DFT results

hcp elemental iron [P6$_{3}$/mmc] | r²SCAN+SOC | orbital contribution to the Fe magnetic moment with spins oriented along the c axis 0.048 μ_B | m$_{orb}$(Fe) for M ∥ a 0.054 μ_B
Ga$_{2}$AlVO$_{6}$ [C2/c] | r²SCAN+SOC | V orbital moment for magnetization along [−0.91 0 1] -0.033 μ_B
CuNiGeS4 [Imma] | r²SCAN+SOC | orbital contribution to the Cu magnetic moment with spins oriented along the c axis 0.007 μ_B | orbital contribution to the Ni magnetic moment with spins oriented along the c axis 0.055 μ_B
YCo$_{2}$As$_{2}$ [P4/nmm] | r²SCAN+SOC | m$_{orb}$(Y) for M ∥ a -0.005 μ_B
ordered Sr$_{0.5}$Ca$_{0.5}$MnO$_{3}$ [I-42m] | r²SCAN+SOC | orbital contribution to the Mn magnetic moment with spins oriented along the c axis -0.015 μ_B | m$_{orb}$(Mn) for M ∥ a -0.016 μ_B
FeNiAs [P4/nmm] | r²SCAN+SOC | orbital contribution to the Fe magnetic moment with spins oriented along the c axis 0.045 μ_B | m$_{orb}$(Fe) for M ∥ a 0.043 μ_B
NbMnRhGa [F-43m] | r²SCAN+SOC | orbital contribution to the Mn magnetic moment with spins oriented along the c axis 0.016 μ_B | orbital contribution to the Rh magnetic moment with spins oriented along the c axis 0.008 μ_B | m$_{orb}$(Mn) for M ∥ a 0.017 μ_B
W2MnNi9 [P4/mmm] | r²SCAN+SOC | orbital contribution to the W magnetic moment with spins oriented along the c axis -0.106 μ_B | orbital contribution to the Mn magnetic moment with spins oriented along the c axis 0.018 μ_B | m$_{orb}$(W) for M ∥ a -0.089 μ_B | m$_{orb}$(Mn) for M ∥ a 0.016 μ_B
CaCo$_{2}$Ga$_{2}$B [P4/mmm] | r²SCAN+SOC | orbital contribution to the Co magnetic moment with spins oriented along the c axis 0.016 μ_B | orbital contribution to the B magnetic moment with spins oriented along the c axis -0.004 μ_B
V5FeRu4 [P4/mmm] | r²SCAN+SOC | orbital contribution to the Fe magnetic moment with spins oriented along the c axis 0.037 μ_B | m$_{orb}$(Fe) for M ∥ a 0.038 μ_B
Rh2CrSn [P4/mmm] | r²SCAN+SOC | orbital contribution to the Cr magnetic moment with spins oriented along the c axis 0.009 μ_B | m$_{orb}$(Cr) for M ∥ a 0.016 μ_B
MgMnPdPt [I-4m2] | r²SCAN+SOC | orbital contribution to the Mn magnetic moment with spins oriented along the c axis 0.019 μ_B | m$_{orb}$(Mn) for M ∥ a 0.016 μ_B
RaCo$_{2}$N$_{2}$ [I4/mcm] | r²SCAN+SOC | m$_{orb}$(Co) for M ∥ b 0.039 μ_B | orbital contribution to the Co magnetic moment with spins oriented along the c axis 0.028 μ_B
PdPt$_{3}$ [I4/mmm] | r²SCAN+SOC | orbital contribution to the Pd magnetic moment with spins oriented along the c axis -0.012 μ_B | orbital magnetic moment of palladium with spins along [110] -0.024 μ_B
VNi$_{14}$Rh [Amm2] | r²SCAN+SOC | m$_{orb}$(Rh) for M ∥ b 0.027 μ_B | orbital contribution to the Rh magnetic moment with spins oriented along the c axis 0.025 μ_B
Tl$_{2}$TcBr$_{4}$Cl$_{2}$ [C2/m] | r²SCAN+SOC | Tc orbital moment for magnetization along [0.86 0 1] 0.038 μ_B | Br orbital moment for magnetization along [0.86 0 1] 0.002 μ_B | m$_{orb}$(Tc) for M ∥ b 0.000 μ_B | m$_{orb}$(Br) for M ∥ b 0.002 μ_B
HfTiFe [Imma] | r²SCAN+SOC | m$_{orb}$(Hf) for M ∥ b -0.016 μ_B | m$_{orb}$(Ti) for M ∥ b -0.049 μ_B | orbital contribution to the Hf magnetic moment with spins oriented along the c axis -0.031 μ_B | orbital contribution to the Ti magnetic moment with spins oriented along the c axis -0.036 μ_B | orbital contribution to the Fe magnetic moment with spins oriented along the c axis 0.050 μ_B
ZrMnSn [P6$_{3}$/mmc] | r²SCAN+SOC | orbital contribution to the Zr magnetic moment with spins oriented along the c axis -0.014 μ_B | orbital contribution to the Mn magnetic moment with spins oriented along the c axis 0.027 μ_B | orbital contribution to the Sn magnetic moment with spins oriented along the c axis 0.001 μ_B | m$_{orb}$(Zr) for M ∥ a -0.014 μ_B | m$_{orb}$(Mn) for M ∥ a 0.014 μ_B | m$_{orb}$(Sn) for M ∥ a 0.002 μ_B
Co$_{4}$Pt$_{5}$ [I4/mmm] | r²SCAN+SOC | orbital contribution to the Co magnetic moment with spins oriented along the c axis 0.062 μ_B | m$_{orb}$(Co) for M ∥ a 0.067 μ_B
Sc$_{6}$MnRh$_{5}$ [Immm] | r²SCAN+SOC | m$_{orb}$(Mn) for M ∥ a 0.012 μ_B | orbital contribution to the Mn magnetic moment with spins oriented along the c axis 0.011 μ_B
iron diboride (FeB$_{2}$) [P6$_{3}$/mmc] | r²SCAN+SOC | orbital contribution to the Fe magnetic moment with spins oriented along the c axis 0.006 μ_B | m$_{orb}$(Fe) for M ∥ a 0.006 μ_B
Ca$_{2}$Cr(PO$_{4}$)$_{2}$·2H$_{2}$O [P-1] | r²SCAN+SOC | Cr orbital moment for magnetization along [−0.06 −0.59 1] -0.011 μ_B
LaMnCuP$_{2}$ [I-4m2] | r²SCAN+SOC | orbital magnetic moment of manganese with spins along [1 −1 0] 0.012 μ_B | orbital magnetic moment of manganese with spins along [110] 0.012 μ_B
Fe$_{14}$IrGa [Cmmm] | r²SCAN+SOC | orbital contribution to the Ir magnetic moment with spins oriented along the c axis 0.082 μ_B | orbital contribution to the Ga magnetic moment with spins oriented along the c axis -0.002 μ_B | m$_{orb}$(Ir) for M ∥ b 0.077 μ_B | m$_{orb}$(Ga) for M ∥ b -0.001 μ_B
YVFe$_{10}$Co [Imm2] | r²SCAN+SOC | m$_{orb}$(Y) for M ∥ a -0.006 μ_B | orbital contribution to the Y magnetic moment with spins oriented along the c axis -0.007 μ_B
NiPd6Au2 [C2/m] | r²SCAN+SOC | Ni orbital moment for magnetization along [−0.31 0 1] 0.078 μ_B | Au orbital moment for magnetization along [−0.31 0 1] 0.009 μ_B | m$_{orb}$(Ni) for M ∥ b 0.079 μ_B | m$_{orb}$(Au) for M ∥ b 0.011 μ_B
Ta$_{4}$FeRu$_{3}$ [I4/mmm] | r²SCAN+SOC | orbital magnetic moment of tantalum with spins along [110] 0.012 μ_B | orbital magnetic moment of iron with spins along [110] 0.076 μ_B
Fe8Sn [I4/mmm] | r²SCAN+SOC | orbital contribution to the Sn magnetic moment with spins oriented along the c axis 0.004 μ_B | m$_{orb}$(Sn) for M ∥ a 0.005 μ_B
Ti$_{3}$CoAl$_{3}$Si$_{2}$ [P-62m] | r²SCAN+SOC | orbital contribution to the Co magnetic moment with spins oriented along the c axis 0.020 μ_B
FePd$_{9}$Cu$_{2}$ [P4/mmm] | r²SCAN+SOC | orbital contribution to the Fe magnetic moment with spins oriented along the c axis 0.063 μ_B | m$_{orb}$(Fe) for M ∥ a 0.062 μ_B
MnSc$_{2}$ZrS$_{6}$ [R3] | r²SCAN+SOC | Mn orbital moment for magnetization along [0.01 1 0] 0.004 μ_B | Mn orbital moment for magnetization along [1 0.48 −0.30] 0.005 μ_B
CeCrSbO$_{6}$ [P-31c] | r²SCAN+SOC | Ce orbital moment for magnetization along [1 0 −0.05] -0.017 μ_B | Cr orbital moment for magnetization along [1 0 −0.05] -0.030 μ_B | orbital magnetic moment of cerium with spins along [120] -0.026 μ_B | orbital magnetic moment of chromium with spins along [120] -0.030 μ_B